Simulation summary

According to r²SCAN+rVV10//rev-vdW-DF2, the sublimation 2 Ho(O2CtBu)3(s) → Ho2C30H54O12(g) (chain structure, space group P63/m, an ordered model of a disordered crystal) (remark: the same calculation in rev-vdW-DF2 missed its lab check on differences between like compounds; the volume may be wrong, to judge by measurements) has a sublimation energy excluding zero-point and thermal contributions of 320.9 kJ mol⁻¹ and a latent heat of sublimation at 298 K of 316.3 kJ mol⁻¹.

At the DD-RSH-CAM level, Pd on Si's site in HfSiO4 (I41/amd) (remark: less sure for a partly filled d or f shell) shows a triple acceptor level (-2/-3) above E$_{v}$ of 6.16 eV, a triple acceptor level (-2/-3) below E$_{c}$ of 2.74 eV, a transition level (-3/-4) above E$_{v}$ of 7.58 eV and a transition level (-3/-4) below E$_{c}$ of 1.31 eV.

According to DD-PBE0, H$_{2}$ as a molecular interstitial in an amorphous InGaZnO$_{4}$ matrix (remark: a learned potential made the glass; not checked against measurements) has a standard deviation across sites next to voids of the minimum single-jump diffusion barrier of H$_{2}$ (q = 0) of 0.34 eV.

According to rev-vdW-DF2, the SiCl$_{3}$–Cl bond-breaking step SiCl$_{4}$* → SiCl$_{3}$* + Cl* on Si-terminated CoSi$_{2}$(111) with 6.3 CH$_{2}$CHCH$_{2}$ nm⁻² preadsorbed (periodic surface cell of 1.12 square nanometres) (remark: the barrier may be too high, as the path starts above the reactants' lowest state; the surface itself rearranges; the layer rearranges into a higher form than its reference, and a lower one may exist; the search may have missed a lower arrangement of the layer; the barrier may be too low, as DFT didn't follow the whole path) has a TS Si···Cl distance (bond cleavage) of 2.73 Å, a ν$_{imag}$ of the transition state (magnitude, slab frozen) of 125 cm-1, a net Bader charge of the adsorbate at the transition state of -0.70 e and a ZPE correction to E$_{a}$,fwd of -0.04 eV.

According to transition-state theory on r²SCAN+rVV10, an isolated Ti adatom on Ru(0001) under 1.5% biaxial tensile strain (remark: not checked against measurements) has an adatom hop rate per path along the easy diffusion direction at 25 °C of 1.1e+06 s⁻¹, an adatom hop rate per path along the easy diffusion direction at 100 °C of 2.3e+07 s⁻¹, an adatom hop rate per path along the easy diffusion direction at 250 °C of 7.4e+08 s⁻¹ and an adatom hop rate per path along the easy diffusion direction at 400 °C of 5e+09 s⁻¹.

According to PW6B95-D3(BJ)//ωB97X-D3(BJ), the reactant complex of the gas-phase protolysis TaF5 + PH3 → Ta(PH2)F4 + HF (singlet) (remark: not checked against measurements) has an enthalpy relative to the separated reactants at 298 K of -56.7 kJ mol⁻¹.

At the r2SCAN level, an O atom (bonded to 3 In and 1 Zn; 3.10 Å from the defect) at an O vacancy holding one H (charge -1; as H on metal; the missing O was bonded to 2 In, 1 Ga and 1 Zn; nearest metals Ga at 1.8 Å, In at 2.1 Å, In at 2.2 Å, Zn at 2.2 Å and In at 3.5 Å) in amorphous In-Ga-Zn oxide (In:Ga:Zn = 5:1:3) (remark: not checked against measurements; a learned potential made the glass; it may ionize in a larger cell; metals trap two of the electrons, and in HSE06 such forms are almost never as stable as charge +1; without the cell's charged background, about 0.2 eV higher per unit of positive charge; with the core hole its sign may differ) shows an initial-state chemical shift of the O 1s binding energy from its mean in the defect-free film of -0.29 eV and a change in the atom's initial-state O 1s binding energy on introducing the defect of -0.21 eV.

According to rev-vdW-DF2//r²SCAN+rVV10, the removal of one surface atom as TaCl3(g) on Cl adsorbed on clean Ta(110), coverage 3.3 nm⁻² (in-plane supercell area: 0.92 nm2) (remark: not checked against measurements; an upper bound) has a lowest removal energy found among the sites, with any ligands supplied by the surface of 9.24 eV.

According to HSE06 on r²SCAN geometries, Zn on Ga's site at the threading screw (c-type) dislocation in GaN (P63mc) (Burgers vector [0001], line along [0001], lowest core structure found, one defect per 10.4 Å of line) (remark: the same calculation in r2SCAN missed its lab check in Si) has an E$_{b}$ to the dislocation (E$_{b}$ > 0 attractive), E$_{F}$ − E$_{VBM}$ = 1.36 eV of 1.66 eV and an E$_{b}$ to the dislocation (E$_{b}$ > 0 attractive), E$_{F}$ − E$_{VBM}$ = 3.07 eV of 0.71 eV.

At the RPBE//rev-vdW-DF2 level, the reaction SiH$_{2}$I$_{2}$* → SiHI$_{2}$* + H* on Si-terminated PtSi(011) (axes b < a < c) precovered with 6.3 Cl per nm² (periodic surface cell of 1.58 square nanometres) (remark: the surface itself rearranges; it binds differently on the clean surface) shows an E$_{TS}$(covered) − E$_{TS}$(clean), both relative to the gas phase of 2.08 eV.

At the r²SCAN+rVV10//rev-vdW-DF2 level, the reaction Rh(acac)(cod)* → Rh(CH3C(O)CHC(CH2)O)(cod)* + H* on Rh(211) precovered with 11.2 H per nm² (1.78 nm² cell, acac: acetylacetonate, cod: 1,5-cyclooctadiene) (remark: the same calculation in rev-vdW-DF2 missed its lab check on clean surfaces' barriers; the clean surface was searched harder than the layer; the slab's lower magnetic state isn't used; it binds differently on the clean surface) shows an E$_{TS}$(covered) − E$_{TS}$(clean), both relative to the gas phase of 1.41 eV.

According to r²SCAN+rVV10, a shorted thin-film capacitor of wurtzite-structured Ga$_{0.67}$Sc$_{0.33}$N(0001) with Ni-terminated NiAl(001) as top and bottom electrodes (8 cation planes thick, ordered alloy with zigzag chains of the rarer cation, CsCl-type NiAl strained to fit the film, abrupt single-domain model, at the interface that the polarization points away from) (remark: not checked against measurements) has a 2D density of N(film)···Ni(electrode) close contacts of 11.7 per nm², a minimum N(film)–Ni(electrode) interatomic distance d$_{min}$ of 1.84 Å, an avg. contact length, film N to electrode Ni of 1.94 Å, a 2D density of Ga(film)···Ni(electrode) close contacts of 5.9 per nm², a minimum Ga(film)–Ni(electrode) interatomic distance d$_{min}$ of 2.65 Å and an avg. contact length, film Ga to electrode Ni of 2.74 Å.

At the r²SCAN+rVV10 with HSE06 band edges + a hydrogenic model with r²SCAN's band mass level, an interstitial Mg atom in Bi3 Sb1 Te6 (R$\bar{3}$m) (ordered alloy) (remark: a lower state may be missing; spin-orbit coupling matters here, and is left out; this method missed its lab check) shows a double donor level (+2/+1) above E$_{v}$ of 0.69 eV, a double donor level (+2/+1) below E$_{c}$ of 0.00 eV, a donor level (+1/0) above E$_{v}$ of 0.70 eV and a donor level (+1/0) below E$_{c}$ of 0.00 eV.

At the r²SCAN+rVV10 level, the reaction Cu* + H(Me2amd)(g) → Cu vacancy holding 1 H + Cu(Me2amd)(g) (Me2amd = N,N'-dimethylacetamidinate) at a top Cu atom (originally bonded to 1 O) on bare (111) facet of Cu$_{2}$O (in-plane supercell area: 1.24 nm2) (remark: this method missed its lab check on which materials etch; its electronic state is in doubt) shows an overall energy of reaction per atom etched of 2.58 eV.

According to PBEsol ΔSCF on r²SCAN+rVV10 geometries, an O atom (in C2H3O2; bonded to C, and to C of the surface; one of 2 alike) of reacted acetic acid (split into C2H3O2 (on C) and H (on C)) on clean, symmetrically dimerized (2×1) diamond(100) surface (adsorbate coverage of 0.99 per nm²) (remark: not checked against measurements; other products may be lower) has an O 1s BE shift (reference: O attached to C in AcOH vapor) of -0.65 eV.

According to r²SCAN + Landauer transport, interstitial C at the Σ5 (310)[001] symmetric tilt grain boundary in θ-CuAl2 (1.1 solute atoms per nm²) (remark: this method missed its lab check on pure metals' clean boundaries; may include another fault beside the boundary; may not be converged) has a change in specific resistance relative to the clean grain boundary of 0.215 fΩ m², a resistance–area product (RA) of 0.717 fΩ m², an average electron reflection coefficient of 39.9 % and a Landauer–Büttiker conductance per unit area of 0.5564 ×10¹⁵ S/m².